[MACE-MPA-0 (machine-learned potential)] Ge3Sn3N8 in Pm (remark: without LO-TO splitting): highest-frequency Γ mode without LO–TO splitting = 783 1/cm
[DFT (LDA)] Sn2GeSi in P-4m2, at 4.5 GPa (remark: without LO-TO splitting): highest-frequency Γ mode without LO–TO splitting = 373 1/cm